Calculated properties

We ran ωB97M-V/SMD//B3LYP-D4 on the second transition state in the aqueous cleavage of the In-O bond of In(OH)2(H2O)-OZn(OH)(H2O)2 (a cluster model of an oxide of In, Ga, Zn or Sn, such as IGZO or ITO) by HF with H3O⁺ (3 further explicit waters, etchant at 1 mol/L, its parts already together, a path on which the metal first binds the new group; at this point: In-O breaks and H transfer) and found that its WBI(In–O_leaving) is 0.15, its IAO partial charge of the central In is 1.61 e and its net atomic charge of the leaving O from IAO population analysis is -0.89 e.